First-principles data

[r2SCAN meta-GGA] amorphous gallium zinc oxide with an atomic Ga:Zn ratio of 2:1, O atom (bonded to 1 Ga and 2 Zn at 1.81 to 1.95 Å), sample 7, generated by quenching, no defect introduced (remark: such values missed their lab check; a learned potential made the glass; the sign means little, as η is near 1): ¹⁷O quadrupolar coupling constant C_Q = -3.89 MHz, EFG asymmetry parameter η = 0.93
[rev-vdW-DF2] hydroxylated α-Al2O3(0001), with 15.3 bridging OH per nm², ordered monolayer of the aminosilane C10H16F9NSi (O-H* + R-SiMe2(NMe2) → O-SiMe2R* + HNMe2, R = 1H,1H,2H,2H-perfluorohexyl), 3.41 molecules per nm², 2 per cell (remark: this kind of calculation missed its lab check; such changes were mostly too negative): surface-dipole contribution to the work function change on coating (vacuum-level step, no band bending) = 2.35 eV
[ωB97M-V/SMD//B3LYP-D4] intermediate 2 of the aqueous ScF2(H2O)-OSc(OH)2(H2O) + H3PO4 reaction (Sc-O bond breaking, cluster model of Sc2O3), 3 further explicit waters, etchant at 1 mol/L, a path on which the metal first binds the new group; at this point: with the bond whole and a new group other than water on the metal: Wiberg bond index of the Sc–O bond to the leaving group = 0.21, central Sc atomic charge (IAO) = 1.42 e, intrinsic atomic orbital (IAO) charge of the departing oxygen = -0.70 e
[PBE0-D3(BJ)/SMD//B3LYP-D4 with no outer waters] aqueous conversion of [Ti(C4H3O5)(OH)3]²⁻ (distorted octahedral, singlet, ligand bound by 1 alcohol O and 2 carboxyl O) to [Ti(C4H3O5)(OH)3(H2O)]²⁻ (octahedral, singlet, ligand bound by 1 alcohol O and 1 carboxyl O), balanced by liquid water; ligand, in any protonation state: L-malate (remark: not checked against measurements): standard Gibbs energy difference (products − reactants) at 25 °C = 16.7 kJ/mol
[PBEsol ΔSCF on r2SCAN+rVV10 geometries] amorphous Si3N4 with 4.3 NH2 and 4.3 NH per nm², N atom (in a molecule with no bond to the surface; bonded to H and 2 Si) of intact adsorbed SiMe3(NHSiMe3), coverage 0.86 per nm² (remark: not checked against measurements; one small patch, and a learned potential made the glass; the surface is metastable, as it has a lower form): N 1s CLS vs. N bonded to H and 2 Si in gas-phase SiMe3(NHSiMe3) = -1.69 eV
[HSE06 hybrid DFT] diamond cubic Si in Fd-3m, No. 227, Co–Zn complex (Co_i–Zn_Si), charge -1, spin 1, about C3v symmetry, nucleus: Si with 4 Si at 2.35 to 2.36 Å, 4.6 Å from the atom with the most spin, mean of 3 alike (remark: the isotropic part lacks core polarization): isotropic HFCC of ²⁹Si = -4.66 MHz, anisotropic ²⁹Si hyperfine constant b (A∥ = a + 2b) = -0.53 MHz
[DD-PBE0] one added water molecule, intact or split into two hydroxyls, in amorphous In-Zn oxide (In:Zn = 2:1), average over sites adjoining voids, EF set to the CBM, water-vapour reference (remark: a learned potential made the glass; not checked against measurements, and a related check on crystals missed; without dispersion): formation energy in the 0 charge state, as two OH = -1.16 eV, E_f at q = 0, intact molecule = -0.53 eV
[r2SCAN meta-GGA] (V_N + O) near the interface of polar-oriented Al0.25Ga0.75N with overlying Si3N4, depth 1.4 Å in a-Si3N4 from interface 2 with the N face (000-1) of Al0.25Ga0.75N (remark: one site in one model; not checked against measurements): Eb(O) at constant q = +1 (vs. free O atom, Eb > 0 means bound) = 7.82 eV, Eb(O) at constant q = 0 (vs. free O atom, Eb > 0 means bound) = 7.44 eV, Eb(O) at constant q = -1 (vs. free O atom, Eb > 0 means bound) = 7.35 eV, E_bind(O) (relative to the isolated atom, εF at the VBM of Al0.25Ga0.75N, positive if exothermic) = 7.82 eV, Eb vs. free O atom (EF = Ev + Eg/2 in Al0.25Ga0.75N, > 0 if bound) = 7.82 eV, energy cost of removing the bound O as a free atom with EF at the conduction band edge of Al0.25Ga0.75N = 7.35 eV
[harmonic transition-state theory on r2SCAN+rVV10//rev-vdW-DF2] the reaction SiCl4* → SiCl3* + Cl* on Si-terminated NbSi2(10-12) precovered with 6.5 CH3 per nm², 1.53 nm² cell (remark: the same calculation in rev-vdW-DF2 missed its lab check on clean surfaces' barriers; the barrier may be too high, as the path starts above the reactants' lowest state; the surface itself rearranges; may include a further rebuilding of the surface; the barrier may be too low, as DFT didn't follow the whole path; may be too fast, as any rise to the separated fragments isn't counted): log10 of the reactive sticking probability at 300 °C, assuming no blocking by the layer = -14.0
[harmonic transition-state theory on rev-vdW-DF2] Rh–CF3C(O)CC(CF3)O bond cleavage in Rh(CF3C(O)CC(CF3)O)(CO)2*, yielding Rh(CO)2* and CF3C(O)CC(CF3)O*, on Rh(100) (remark: this method missed its lab check on barriers; only an estimate, as no saddle converged): log10 of the forward rate constant in s⁻¹ at 200 °C = 7.0, log10 of the forward rate constant in s⁻¹ at 300 °C = 8.1, log10 of the forward rate constant in s⁻¹ at 400 °C = 8.8, log₁₀(k_−1/s⁻¹), reverse step, per site with θ = 1 for each reacting adsorbate, T = 300 °C = 3.7
[r2SCAN-D4/SMD//B3LYP-D4] the aqueous cleavage of the Mo-O bond of MoO2(OH)-OMoO2OH (a cluster model of MoO3) by acid hydrolysis with H3O⁺, no further explicit waters, etchant at 1 mol/L, hydrolysis (remark: this method missed its lab check; in ωB97M-V/SMD it lies below a neighboring minimum, so is no barrier from that side; includes the metal's uptake of water; the metal may hold too few waters; with so few waters the separated reactants lie too high, so the etchant seems too reactive; forms with a further bridge, which can be much lower, were left out): transition-state Gibbs energy with respect to the separated reactants (Mo–O scission, 25 °C) = 44.8 kJ/mol
[r2SCAN on HSE06 geometries] beta-Ga2O3 in C2/m, Fe on Ga's site next to Ge on Ga's site, charge 0, spin 2, on the Ga site with 4 O at a mean 1.84 Å and the Ga site with 6 O at a mean 2.00 Å, about C1 symmetry, nucleus: O with 2 Ga at 1.81 Å and 1 Fe at 2.00 Å, 2.0 Å from the atom with the most spin: ¹⁷O quadrupole coupling constant = 5.73 MHz, Voronoi spin population of the atom = 0.072 electrons
[ωB97M-V/SMD//B3LYP-D4] the second transition state in the aqueous cleavage of the Si-N bond of Si(OSiH3)(NH2)2-NHSiH3 (a cluster model of silicon oxynitride) by H3PO4 with H3O⁺, 3 further explicit waters, etchant at 1 mol/L, its parts already together, associative path; at this point: Si-O forms: Wiberg bond index of the Si–N bond to the leaving group = 0.72, central Si atomic charge (IAO) = 1.78 e, intrinsic atomic orbital (IAO) charge of the departing nitrogen = -1.19 e, forming-bond Si–O Wiberg index = 0.11
[r2SCAN+rVV10] fluorinated anatase TiO2(101), with 5.2 terminal F and 5.2 bridging F per nm², surface Ti atom (bonded to 2 F and 4 O, and to O of the adsorbate; 1.5 Å below the adsorbate-free surface's top heavy atom) beside intact adsorbed acetic acid, coverage 0.86 per nm²: smallest bond length d(Ti–F) = 1.81 Å, distance from Ti to its farthest bonded F neighbor = 1.98 Å, smallest bond length d(Ti–O) = 1.89 Å, distance from Ti to its farthest bonded O neighbor = 2.14 Å, r(Ti_surf–O_ads) = 2.14 Å
[r2SCAN+rVV10] Sn(NMe2)4 adsorbed on bare wurtzite ZnO(10-10), undissociated, 0.75 molecules/nm²: shortest Sn(adsorbate)-O(surface) bond length = 2.09 Å, shortest N(adsorbate)-Zn(surface) bond length = 1.98 Å, largest change in tin-nitrogen bond length on adsorption = 0.241 Å, largest change in carbon-nitrogen bond length on adsorption = 0.028 Å, largest change in carbon-hydrogen bond length on adsorption = 0.011 Å
[rev-vdW-DF2] unpassivated θ-TaN(0001), Ta-terminated, ordered monolayer of the phosphonic acid C12H27O3P (R-PO(OH)2 → RPO3H* + ½ H2, R = dodecyl), 3.84 molecules/nm², 2 per cell (remark: this kind of calculation missed its lab check; a head's P has sunk onto the metal, so it's no plain phosphonate; a packing with broken molecules is lower, so the layer may not last; a proton has passed between the heads, so the equation gives their average form): ML thickness (top atom of uncoated substrate to top atom of film, leaving out H) = 13.4 Å
[RPBE at r2SCAN's lattice] A-La2O3, H–Y complex (H_i–Y_La), charge +1, C1 symmetry, local vibrational mode: the 2nd highest of 3, a bend or wag of H across its bond to O: harmonic wavenumber = 1119 1/cm
[r2SCAN+rVV10] a shorted capacitor of polar (Pca21) Hf0.5Zr0.5O2 (001) between Ta-ended TaN(111) electrodes, 8 cation planes thick, ordered alloy, rock-salt TaN strained to fit the film, abrupt single-domain model, polarization counted from cubic fluorite, with 1 O added for each outermost cation at its top interface, polarized away from the top interface, planes counted from the interface that the polarization points away from (remark: not checked against measurements): polar cation–anion offset (out of plane, cation plane no. 1) = 0.33 Å, polar cation–anion offset (out of plane, cation plane no. 2) = 0.30 Å, polar cation–anion offset (out of plane, cation plane no. 3) = 0.32 Å, polar cation–anion offset (out of plane, cation plane no. 4) = 0.32 Å, polar cation–anion offset (out of plane, cation plane no. 5) = 0.33 Å, polar cation–anion offset (out of plane, cation plane no. 6) = 0.33 Å
[GGA-PBEsol] hydroxylated m-HfO2(-111) (2.3 terminal OH and 2.3 μ-OH per nm²), band of the Hf-O stretch of OH bonded to Hf and Ru (one mode per cell) at the reacting site after the step O-H* + Ru(EtCp)(dmpd) → O-Ru(EtCp)* + Hdmpd (dmpd = 2,4-dimethylpentadienyl), A_cell = 1.3 nm² (remark: not checked against measurements; the product may have lower forms): IR intensity per cell with the field normal to the surface = 0.4 km/mol
[RPBE//r2SCAN+rVV10] (2×1)-reconstructed Si0.5Ge0.5(100) surface with each dimer atom terminated by one hydrogen atom, etch step (*Ge)(*Si)(*SiH)GeF + HF(g) + H2O(g) → (*Ge)(*SiH)GeF2 + *SiH + H2O(g) (HF breaking the Ge-Si back bond, with H2O as the proton's relay), initial d(Ge–F) = 1.77 Å, d(Ge–Si) = 2.40 and 2.47 Å, d(Ge–Ge) = 2.44 Å at the reacting Ge, cleaved bond 2.40 Å, cell area 1.22 nm² (remark: not checked against measurements; one random arrangement of the alloy): coadsorption energy E_coads of both reactant molecules (negative = bound) = -0.46 eV, ΔE_rxn with reactants and products at infinite separation = 0.26 eV, energy of the adsorbed products relative to the separated reactants = 0.28 eV, desorption energy of the gas-phase product = -0.02 eV
[RPBE] cluster of 4 Mg atoms on Pt(111), lowest total energy among the structures sampled, no cluster-surface reaction (remark: the same calculation in r2SCAN+rVV10 missed its lab check): binding energy per atom relative to isolated adatoms (positive = bound) = -0.21 eV, reaction energy for cluster(N) → cluster(N−1) + isolated adatom, all adsorbed = -0.41 eV, energy per atom above the bulk-metal reference = -1.12 eV, energy released per atom on forming the adsorbed cluster from free gas-phase atoms (positive if exothermic) = 2.45 eV, reaction energy for dissociation into adsorbed fragments of 2 and 2 atoms = -0.35 eV
[HSE06 hybrid DFT] 4H-SiC in P63mc, No. 186, Si–Si complex (Si_C–Si_C), most favourable atomic arrangement for each defect charge (remark: not checked against measurements): V_rel (q = 0) = 30.6 Å3, strain derivative of the formation energy in charge state 0 under tensile biaxial strain in the (001) plane = -824 meV/%, dE_f/dε for uniaxial stress ∥ [100] (ε > 0 in tension, q = 0, min. over orientations) = -331 meV/%, maximum ∂E_form/∂ε over orientations, uniaxial tension along [100] with lateral relaxation, charge state 0 = -324 meV/%
[rev-vdW-DF2 with HSE06 band edges] YAG (Y3Al5O12) in Ia-3d, No. 230, Li substituting for Al, substitutional on Wyckoff site 24d with 4 oxygen atoms around it at a mean 1.77 Å, each species in equilibrium with its pure element (remark: not checked against measurements): formation energy with the Fermi level at midgap = 4.43 eV, lowest-formation-energy charge state at midgap = -2 e
[harmonic transition-state theory on optB88-vdW//rev-vdW-DF2] reaction Hf(MeCp)2(NH)* → Hf(MeCp)(NH)* + (MeCp)* on Hf/N-terminated HfN(100) (remark: the same calculation in rev-vdW-DF2 missed its lab check on barriers; an adsorbate's ring lies on the surface, and has nearly left its metal): log10 of the forward rate constant in s⁻¹ at 200 °C = 11.0, log10 of the forward rate constant in s⁻¹ at 300 °C = 11.4, log10 of the forward rate constant in s⁻¹ at 400 °C = 11.7